Computed values

Compound, Space group, Functional, Result
O₃₂Rb₂Ta₁₅, R3̄, DFT (r2SCAN), current spin polarization (I_maj − I_min)/(I_maj + I_min) -100 %; lowest Drude plasma frequency in any crystal direction 0.05 eV; ωp (maximum over directions) 0.47 eV; ρ × λ 269.4 10⁻¹⁶ Ω m²; ρλ figure of merit along the optimum axis 182.5 10⁻¹⁶ Ω m²; Fermi velocity (RMS average) 0.66 10⁵ m/s
Ge₃Hf₅, I4/mcm, DFT (r2SCAN), current spin polarization (I_maj − I_min)/(I_maj + I_min) 0.00 %; lowest Drude plasma frequency in any crystal direction 1.75 eV; ωp (maximum over directions) 3.28 eV; ρ × λ 28.0 10⁻¹⁶ Ω m²; ρλ figure of merit along the optimum axis 16.5 10⁻¹⁶ Ω m²; ρλ figure of merit along the least favorable axis 42.8 10⁻¹⁶ Ω m²
CuGa₄Zn, P4/mmm, DFT (r2SCAN), current spin polarization (I_maj − I_min)/(I_maj + I_min) 0.00 %; lowest Drude plasma frequency in any crystal direction 4.68 eV; ωp (maximum over directions) 8.33 eV; ρ × λ 11.2 10⁻¹⁶ Ω m²; ρλ figure of merit along the optimum axis 9.1 10⁻¹⁶ Ω m²; ρλ figure of merit along the least favorable axis 20.8 10⁻¹⁶ Ω m²
TiP (titanium monophosphide), Fm3̄m, DFT (r2SCAN), current spin polarization (I_maj − I_min)/(I_maj + I_min) 0.00 %; lowest Drude plasma frequency in any crystal direction 5.80 eV; ωp (maximum over directions) 5.80 eV; ρ × λ 8.5 10⁻¹⁶ Ω m²; ρλ figure of merit along the optimum axis 8.5 10⁻¹⁶ Ω m²; ρλ figure of merit along the least favorable axis 8.5 10⁻¹⁶ Ω m²